With binary-encounter-Bethe (BEB) theory on G0W0 levels//ωB97X-D3(BJ), we obtain for gaseous BF(OH) (name: fluoro(hydroxo)boron) (remark: this method missed its lab check) a peak total electron-impact ionization cross section of 4.74 Å².

With binary-encounter-Bethe (BEB) theory on Hartree-Fock orbitals with an ωB97M-V threshold, we obtain for gaseous BrCN (name: cyanogen bromide) (remark: this method missed its lab check) a peak total electron-impact ionization cross section of 6.45 Å².